First-principles data

Calculations on PdPtHg2 (P4/mmm) with r2SCAN yield a ΔE_f of -0.12 eV per atom.
Calculations on L12 MgPt3 (compare: mixture) with PBEsol against the same mixture yield a formation energy with respect to competing phases (PBEsol) of -45 meV/atom.
With HSE06, we obtain for CsLiCa2Tc2O10 (P4/nmm) a computed minimum direct band gap of 2.22 eV.
Calculations on NaY2S3 (P63/mmc) with r2SCAN yield a cohesion energy of 5.15 eV per atom and a DOS at the Fermi level of 0.396 per eV per atom.